methylated amorphous SiO2 (a model of SiOCH), with 2.8 Si-CH3 and 1.4 OH per nm², reaction O-H* + HfCp2Cl2 → O-Hf(C5H5)Cl2* + CpH (HfCp2Cl2 = dichlorobis(cyclopentadienyl)hafnium), 1.45 nm² cell by ωB97M-V//r2SCAN+rVV10 (remark: r2SCAN+rVV10 missed its lab check on barriers; a lower path may exist; one patch of a glass that a learned potential made; the slab may have a lower form) => activation barrier (from the adsorbed state) 1.39 eV, transition-state energy (relative to the separated reactants) 0.42 eV
dimer-reconstructed Si(100)-(2×1) surface with each dimer atom capped by one H, etch step (*Ge)2(*GeH)SiF + HF(g) + H2O(g) → (*Ge)(*GeH)SiF2 + *GeH + H2O(g) (HF breaking the Si-Ge back bond, with H2O as the proton's relay; Ge in place of three of the site's Si neighbours), 1.18 nm² supercell by RPBE//r2SCAN+rVV10 (remark: r2SCAN+rVV10 missed its lab check on barriers; a higher saddle may lie on the way; the saddle covers only a later part of the step) => activation barrier (from the adsorbed state) 1.14 eV, transition-state energy (relative to the separated reactants) 1.11 eV